Sr2ZrTiO6 (#123)
functional: PBEsol
remark: without LO-TO splitting
top zone-centre optical mode: 817 cm⁻¹

LaSm3Cr4O12 (#6)
functional: PBE+U
formation energy: -3.18 eV atom⁻¹

SnPb3SSe2Te (#25)
functional: HSE06
remark: doubtful: the step to a band edge, which was taken from another method's bands, may not hold here
computed energy gap: 0.00 eV

AlGa2Sb3 (Imm2), at 8 GPa
functional: r2SCAN
bulk elastic modulus: 88 GPa